* tetragonal InFe6Sb (No. 123), (001) in-plane biaxial strain of +3.6%, no out-of-plane cell relaxation: HSE12 (remark: doubtful) energy relative to the unstrained structure 25.45 meV atom⁻¹, half-trace of the in-plane stress tensor (compression negative) 6.604 GPa